Formula & Symmetry & System & measured & Functional & Remark & E$_{surf}$ [J/m^2] \\
\hline
CoNiB$_2$ & Amm2, #38 & (010) surface, 4.4-Å-thick slab & - & PET-OMat-S (machine-learned potential) & - & 2.78 \\
HfMoN$_2$ & P$\bar{6}$m2, #187 & (11$\bar{2}$0) surface, 9.0-Å-thick slab & - & PBE & - & 1.34 \\
Zr2Ti2NbN5 & C2/m & (100) surface, 9.1 Å film & - & PBE & - & 2.51 \\
NiSnSb$_2$ & R3m, #160 & (11$\bar{2}$0) surface, 6.3-Å-thick slab & - & PBE & - & 0.33 \\
WAlN$_2$ & P3m1, #156 & (11$\bar{2}$0) surface, 5.9-Å-thick slab & - & SevenNet-0 (machine-learned potential) & - & 1.05 \\
BiAsO4 & I41/a & (001) surface, 8.9 Å film & - & PBE & - & 0.43 \\
TiCrS$_2$ & P$\bar{3}$m1, #164 & (10$\bar{1}$0) surface, 8.8-Å-thick slab & - & PET-OMat-S (machine-learned potential) & - & 0.61 \\
TaWN$_2$ & P3m1, #156 & (11$\bar{2}$0) surface, 7.7-Å-thick slab & - & PBEsol & doubtful: it includes the strain energy of another functional's geometry & 1.60 \\
TiMoFe2 & P4/mmm & (110) surface, 6.3 Å film & - & LDA & doubtful: it includes the strain energy of another functional's geometry & 2.93 \\
fcc Al & - & (111) surface, 21.0-Å-thick slab & Al (fcc, Fm-3m): mean surface energy 1.14 J/m² & r2SCAN & - & 0.95 \\
TaAs & I4$_1$md, #109 & (100) surface, 6.9-Å-thick slab & - & PET-OMat-S (machine-learned potential) & - & 2.18 \\
WMoC$_2$ & P$\bar{6}$m2, #187 & (11$\bar{2}$0) surface, 4.3-Å-thick slab & - & PET-MAD-S 1.6 (machine-learned potential) & - & 3.77 \\
InLiO & P4/mmm, #123 & (110) surface, 8.6-Å-thick slab & - & PW91 & doubtful: it includes the strain energy of another functional's geometry & 0.38 \\
TaWO$_4$ & Cmmm, #65 & (010) surface, 10.6-Å-thick slab & - & PBE & - & 1.43 \\
MgAl$_2$ & P$\bar{3}$m1, #164 & (11$\bar{2}$0) surface, 7.4-Å-thick slab & - & LDA & - & 0.94 \\
Cs$_2$AgF$_4$ & I4/mmm, #139 & (001) surface, 14.8-Å-thick slab & - & r2SCAN & doubtful: it includes the strain energy of another functional's geometry & 0.12 \\